{"compound": "K3BAs2", "space_group": "#15", "method": "HSE06 hybrid DFT", "average electron effective mass [m_0]": 0.53}